* La3ScAl8 (P3m1): r2SCAN meta-GGA ρλ figure of merit along the worst transport axis 19.9 ×10⁻¹⁶ Ω m²
* Ti3Co2Si4 (C2/m): r2SCAN meta-GGA ρλ figure of merit along the worst transport axis 44.0 ×10⁻¹⁶ Ω m²
* Zr2Nb2Au (I4/mmm): r2SCAN meta-GGA ρλ figure of merit along the worst transport axis 17.9 ×10⁻¹⁶ Ω m²
* Sr2LaAg (P4mm): r2SCAN meta-GGA ρλ figure of merit along the worst transport axis 86.1 ×10⁻¹⁶ Ω m², current spin polarization -8 %